- HfRhPtSi (I-4m2, No. 119), on the lattice of HfRhPtAl: LDA (VWN) D(E) averaged from about 0.2 eV below to about 0.2 eV above E_F 0.943 states/eV per atom, average Fermi velocity 2.293 10⁵ m/s
- CaAgPtGe2 (I-4m2, No. 119): HSE12s+SOC D(E) averaged from about 0.2 eV below to about 0.2 eV above E_F 0.362 states/eV per atom